kappa-Al₂O₃ by r2SCAN -> ε_elec from r2SCAN 3.03 [measured: Al2O3 (phase not stated): electronic permittivity = 3.1 (from n squared)]
rhombohedral Au₃ScCl₆ [R3̄] by r2SCAN -> ε_elec from r2SCAN 4.72
monoclinic LiCdBSe₃ [Cc] by r2SCAN -> ε_elec from r2SCAN 5.32
monoclinic AlHfF₇ [P2₁] by r2SCAN -> ε_elec from r2SCAN 2.26